Formula	Space group	Case	Functional	Remark	Change in rigid work of separation per Cl atom relative to the pure crystal [eV]	Maximum traction under rigid separation [GPa]	Relative change in cohesive strength (peak traction) vs. the pure crystal [%]
cubic TiN	Fm-3m	cleavage fracture on a (100) plane decorated with Cl_N substitutional defects, Cl coverage 2.79 nm⁻², i.e. 1 per 4 surface primitive cells, neutral supercell, 2.12 Å interplanar spacing at the cut, both fracture faces terminated by Ti and N	DFT (r2SCAN)	not checked against measurements	-1.47	26.1	-18.4